Computed values

formula; space group; method; electronic DOS in a window of about ±0.2 eV centered on the Fermi energy [states/eV per atom]
hexagonal WMo2C3; P-6m2, hexagonal; PBEsol; 0.196
monoclinic AlGeSiO6; P2, monoclinic; PBEsol; 0.744
trigonal CaZn2Sb2; P-3m1, trigonal; LDA; 0.046
orthorhombic VTaSi2; Pmmm, orthorhombic; revPBE; 0.568